Calculated properties

BaSr7MnFe7O24 (R3m) was studied in HSE06 hybrid DFT, where its calculated electronic band gap equals 0.0 eV.
NbRuPdPt (Pmmm) was studied in r2SCAN meta-GGA (remark: metallic, and in good metals electrons carry most of the heat), where its Pugh's ductility index (B/G) equals 2.00, its longitudinal sound velocity equals 5.67 km s⁻¹, its sound velocity v_T (shear mode) equals 3.10 km s⁻¹, its Debye-averaged speed of sound equals 3.46 km s⁻¹, its Debye characteristic temperature equals 417 K and its minimal lattice thermal conductivity (k_min) equals 1.1 W/m-K.
LiPtAl2 (Fm-3m) was studied in r2SCAN meta-GGA, where its color coordinate L* equals 69, its CIELAB a* (+ red, − green) equals 48, its CIELAB b* equals 26 and its colour coordinate C* (CIELAB) equals 55.
Pd2ZrGa (Fm-3m) was studied in r2SCAN meta-GGA, where its σ_abs/V for a small spherical nanoparticle in water at λ = 400–700 nm equals 15 μm²/μm³ and its σ_abs/V for a small spherical nanoparticle in water at λ = 700–1350 nm equals 8.2 μm²/μm³.
KCo2PdCl8 (P-1) was studied in r2SCAN+U+rVV10 shifted to the HSE06 gap, where its refractive index n at 50° from [010] (λ = 589 nm) equals 2.24, its principal refractive index at 589 nm (axis inclined 34° to c) equals 2.50 and its n(589 nm) at 37° from the a axis equals 2.47.
Sc4Pt2Ga (R-3m) was studied in r2SCAN meta-GGA, where its ρλ along the worst axis equals 24.9 ×10⁻¹⁶ Ω m².
Fe2GaAl (I4/mmm) was studied in r2SCAN meta-GGA, where its volume per atom equals 13 Å³/atom.
Ba2NiPdN (P4/mmm) was studied in r2SCAN meta-GGA, where its intensity reflection coefficient at 450 nm equals 47 %, its intensity reflection coefficient at 550 nm equals 45 %, its intensity reflection coefficient at 633 nm equals 46 % and its intensity reflection coefficient at 650 nm equals 46 %.